rhombohedral Sr6P3N (#148) | r2SCAN+rVV10 | average phonon frequency of the Sr atoms: 115 cm⁻¹ | average phonon frequency of the P atoms: 208 cm⁻¹ | average phonon frequency of the N atoms: 306 cm⁻¹
BaGaAsO (P63mc) | r2SCAN | average phonon frequency of the Ba atoms: 99 cm⁻¹ | average phonon frequency of the Ga atoms: 178 cm⁻¹ | average phonon frequency of the As atoms: 154 cm⁻¹ | average phonon frequency of the O atoms: 372 cm⁻¹
monoclinic CrPSe4 (#12) | r2SCAN+rVV10 | average phonon frequency of the Cr atoms: 225 cm⁻¹ | average phonon frequency of the P atoms: 363 cm⁻¹ | average phonon frequency of the Se atoms: 146 cm⁻¹
double perovskite La2ZnPtO6 | r2SCAN | average phonon frequency of the La atoms: 130 cm⁻¹ | average phonon frequency of the Zn atoms: 182 cm⁻¹ | average phonon frequency of the Pt atoms: 192 cm⁻¹ | average phonon frequency of the O atoms: 396 cm⁻¹
In2S3 (I41/amd) | r2SCAN | average phonon frequency of the In atoms: 117 cm⁻¹ | average phonon frequency of the S atoms: 239 cm⁻¹
triclinic La4FeGa3O12 (#2) | r2SCAN+U | average phonon frequency of the La atoms: 130 cm⁻¹ | average phonon frequency of the Fe atoms: 264 cm⁻¹ | average phonon frequency of the Ga atoms: 239 cm⁻¹ | average phonon frequency of the O atoms: 394 cm⁻¹
monoclinic SrAl2Cl8 (#13) | r2SCAN+rVV10 | average phonon frequency of the Sr atoms: 104 cm⁻¹ | average phonon frequency of the Al atoms: 367 cm⁻¹ | average phonon frequency of the Cl atoms: 171 cm⁻¹
hexagonal Rb2ThF6 (#189) | r2SCAN | average phonon frequency of the Rb atoms: 90 cm⁻¹ | average phonon frequency of the Th atoms: 131 cm⁻¹ | average phonon frequency of the F atoms: 253 cm⁻¹
hexagonal Ca3BN3 (#176) | r2SCAN | average phonon frequency of the Ca atoms: 228 cm⁻¹ | average phonon frequency of the B atoms: 698 cm⁻¹ | average phonon frequency of the N atoms: 486 cm⁻¹
hexagonal K2UF6 (#189) | r2SCAN+U | average phonon frequency of the K atoms: 139 cm⁻¹ | average phonon frequency of the U atoms: 131 cm⁻¹ | average phonon frequency of the F atoms: 265 cm⁻¹
hexagonal AlB2 (#191) | r2SCAN | average phonon frequency of the Al atoms: 263 cm⁻¹ | average phonon frequency of the B atoms: 631 cm⁻¹
defect pyrochlore CsFe2F6 (#62) | r2SCAN+U | average phonon frequency of the Cs atoms: 51 cm⁻¹ | average phonon frequency of the Fe atoms: 247 cm⁻¹ | average phonon frequency of the F atoms: 273 cm⁻¹
rhombohedral CaPtF6 (#148) | r2SCAN | average phonon frequency of the Ca atoms: 221 cm⁻¹ | average phonon frequency of the Pt atoms: 193 cm⁻¹ | average phonon frequency of the F atoms: 318 cm⁻¹
hexagonal Gd3CuGeS7 (#173) | r2SCAN | average phonon frequency of the Gd atoms: 100 cm⁻¹ | average phonon frequency of the Cu atoms: 146 cm⁻¹ | average phonon frequency of the Ge atoms: 216 cm⁻¹ | average phonon frequency of the S atoms: 249 cm⁻¹
half-Heusler TmNiSb | r2SCAN | average phonon frequency of the Tm atoms: 117 cm⁻¹ | average phonon frequency of the Ni atoms: 167 cm⁻¹ | average phonon frequency of the Sb atoms: 142 cm⁻¹
orthorhombic AgGaTeSe (#24) | r2SCAN+rVV10 | average phonon frequency of the Ag atoms: 76 cm⁻¹ | average phonon frequency of the Ga atoms: 167 cm⁻¹ | average phonon frequency of the Te atoms: 116 cm⁻¹ | average phonon frequency of the Se atoms: 148 cm⁻¹